DFT results

According to DFT-r2SCAN, the H-H pair (H_i–H_i) in sapphire (Al2O3) (charge 0) (remark: such values missed their lab check, which had only other elements) has an initial-state contribution to the Al 2p XPS binding-energy shift from the pristine crystal, averaged over 2 atoms 1.9 Å from the defect centre of 0.33 eV and an initial-state contribution to the Al 2p XPS binding-energy shift from the pristine crystal, averaged over 6 atoms 2.8 Å from the defect centre of 0.07 eV.